Calculated properties

Calculations on an O atom occupying a C lattice site in 4H-silicon carbide (4H polytype, hexagonal (h) C site, neutral, O relaxed off the site, averaged over directions) with HSE06 (partly with r2SCAN force constants) + T-matrix and Boltzmann transport (remark: the same calculation in r2SCAN missed its lab check; rough, as it's largely extrapolated to long waves; from a small supercell, whose images affect the defect strongly) yield a phonon heat conductivity for 1 × 10²¹ defects per cubic centimeter at 300 K of 56.1 W/(m·K). Calculations on a Sr atom occupying an Al lattice site in α-alumina (R-3c) (charge -1, Sr relaxed off the site, no free-carrier scattering, 1e20 defects/cm³) with HSE06 (partly with r2SCAN force constants) + T-matrix and Boltzmann transport (remark: the same calculation in r2SCAN missed its lab check on dopants that give free carriers; the defect's scattering is probably a little low) yield an in-plane (⊥ c) lattice thermal conductivity at 300 K of 26.3 W/(m·K) and a lattice thermal conductivity along the c axis at 300 K of 26.9 W/(m·K). Calculations on a Fe atom occupying an In lattice site in indium arsenide (InAs) (neutral, 5 unpaired electrons, 1e20 defects/cm³) with PBEsol (partly with r2SCAN force constants) + T-matrix and Boltzmann transport (remark: the same calculation in r2SCAN missed its lab check; leaves out scattering by the defect's spin or reorientation; the host's gap nearly or wholly closes in this functional) yield a κL (300 K, defect mass perturbation only) of 18.1 W/(m·K) and a lattice thermal conductivity κL at 300 K including only the force-constant perturbation of the defect of 16.7 W/(m·K). With PBEsol (partly with r2SCAN force constants) + T-matrix and Boltzmann transport, we obtain for O at an interstitial site in cubic boron nitride (neutral) (remark: the same calculation in r2SCAN missed its lab check; from a small supercell, whose images affect the defect strongly) a κL at 300 K with 1 × 10¹⁷ defects/cm³ of 867 W/(m·K), a phonon thermal conductivity at 300 K and a defect density of 1 × 10¹⁸ cm⁻³ of 852 W/(m·K), a phonon contribution to the thermal conductivity at 300 K with 1 × 10¹⁹ defects per cm³ of 741 W/(m·K), a lattice heat conductivity for 1 × 10²⁰ defects per cubic centimetre at 300 K of 423 W/(m·K) and a phonon heat conductivity for 1 × 10²¹ defects per cubic centimeter at 300 K of 160 W/(m·K).